First-principles data

compound	symmetry	system	method	remark	result
InMgPSn	P4mm, #99	-	hybrid DFT (HSE06)	-	N(E) within ~0.2 eV of EF 0.221 states/eV per atom; average Fermi velocity 8.042 10⁵ m/s
Fe5Si	Cmmm	-	DFT (PBEsol)	-	N(E) within ~0.2 eV of EF 0.851 states/eV per atom; electron spin polarization in an energy window around EF 27.65 %; largest local magnetic moment (spin contribution) 2.187 Bohr magnetons
ordered CdS0.4Te0.6	R-3m, #166	-	SOGGA	-	N(E) within ~0.2 eV of EF 0.283 states/eV per atom
CsCl-type CoSi	Pm-3m, #221	-	HSEsol	-	N(E) within ~0.2 eV of EF 0.096 states/eV per atom; electron spin polarization in an energy window around EF 48.56 %; largest local magnetic moment (spin contribution) 1.019 Bohr magnetons
CuNdSn3	I4mm, #107	-	DFT (PBEsol)	not the ground state; doubtful: the run may have ended in a false, metastable or unconverged electronic or spin state	N(E) within ~0.2 eV of EF 2.011 states/eV per atom; electron spin polarization in an energy window around EF 83.37 %
AlCoFe	P3m1, #156	-	DFT (r2SCAN)	-	N(E) within ~0.2 eV of EF 0.755 states/eV per atom; electron spin polarization in an energy window around EF -37.97 %; largest local magnetic moment (spin contribution) 2.725 Bohr magnetons
CuY	Cmcm, #63	lattice parameters set to YAu values	LDA (VWN)	-	N(E) within ~0.2 eV of EF 0.896 states/eV per atom; average Fermi velocity 2.877 10⁵ m/s
Y2CoMnCSi2	Cm	-1% uniaxial strain along [001]	DFT (PBEsol)	-	N(E) within ~0.2 eV of EF 0.461 states/eV per atom; strain energy per atom 0.786 meV atom⁻¹; uniaxial stress (tension positive) -1.875 GPa
IrOSr6	P-31m, #162	uniaxial [0001] strain of +1.6%	vdW-DF3-opt2	-	N(E) within ~0.2 eV of EF 0.673 states/eV per atom
CuZr	Pm-3m, #221	-	WC	-	N(E) within ~0.2 eV of EF 1.346 states/eV per atom; average Fermi velocity 3.078 10⁵ m/s
As2Ga3P	Immm, #71	-	r2SCAN-L	-	N(E) within ~0.2 eV of EF 0.525 states/eV per atom
Co3Ga4Mn	P4/mmm, #123	-	rMS-RPBEl	-	N(E) within ~0.2 eV of EF 0.355 states/eV per atom; electron spin polarization in an energy window around EF 5.81 %; largest local magnetic moment (spin contribution) 2.611 Bohr magnetons
Se2SnTe2Zr	P-3m1, #164	biaxially strained by +3% in the (0001) plane	rev-vdW-DF2	-	N(E) within ~0.2 eV of EF 0.325 states/eV per atom; strain energy per atom 14.87 meV atom⁻¹; half-trace of the in-plane stress tensor (compression negative) 2.628 GPa
Al3Co3NbTi	Pmm2, #25	lattice parameters set to TiNbRu3Al3 values	DFT (r2SCAN)	-	N(E) within ~0.2 eV of EF 0.664 states/eV per atom; electron spin polarization in an energy window around EF -7.58 %; largest local magnetic moment (spin contribution) 1.737 Bohr magnetons
Ru3V2Y	P4/mmm, #123	under an applied pressure of 12 GPa	DFT (PBEsol)	-	N(E) within ~0.2 eV of EF 0.900 states/eV per atom
Co4Cu5	I4/mmm, #139	-	DFT (r2SCAN)	-	N(E) within ~0.2 eV of EF 0.575 states/eV per atom; electron spin polarization in an energy window around EF -54.61 %; largest local magnetic moment (spin contribution) 1.973 Bohr magnetons